| Crystal | Space group | Case | Theory | Result |
|---|---|---|---|---|
| W$_{2}$P$_{3}$ | #12 | - | mBEEF | average DOS within approximately ±0.2 eV of the Fermi level 0.313 states/eV per atom |
| TiMo$_{4}$ | #12 | +3% biaxial strain in the (010) plane | DFT (r2SCAN) | average DOS within approximately ±0.2 eV of the Fermi level 0.614 states/eV per atom; E(ε) − E(0) 27.91 meV atom⁻¹; average in-plane stress (σ$_{xx}$ + σ$_{yy}$)/2 (tensile > 0) 9.275 GPa |